{"formula": "amorphous W2C with one W atom replaced by Li", "case": "averaged over sites", "xc": "RPBE on r2SCAN geometries", "remark": "not checked against measurements; a learned potential made the glass; only 1 site gave a value; sites were chosen for an easy hop of the host's atom", "barrier to hop into a neighbouring W vacancy [eV]": 0.19, "activation energy of the vacancy hop relative to W's own (barrier difference less binding) [eV]": 0.23}
{"formula": "amorphous W36Si14N50 with one W atom replaced by Pt", "case": "averaged over sites", "xc": "r2SCAN meta-GGA", "remark": "not checked against measurements; a learned potential made the glass; other atoms move most in some hops; some hops don't start from their lowest state; only 2 sites gave a value; sites were chosen for an easy hop of the host's atom", "barrier to hop into a neighbouring W vacancy [eV]": 1.06}
{"formula": "amorphous W50Si20N30 with one W atom replaced by Au", "case": "averaged over sites", "xc": "PBEsol on r2SCAN geometries", "remark": "not checked against measurements; a learned potential made the glass; only 2 sites gave a value; sites were chosen for an easy hop of the host's atom", "barrier to hop into a neighbouring W vacancy [eV]": 0.29}
{"formula": "amorphous W50Si20N30 with one W atom replaced by B", "case": "averaged over sites", "xc": "PBEsol on r2SCAN geometries", "remark": "not checked against measurements; a learned potential made the glass; some hops don't start from their lowest state; the glass settled further at some sites; sites were chosen for an easy hop of the host's atom", "barrier to hop into a neighbouring W vacancy [eV]": 1.60}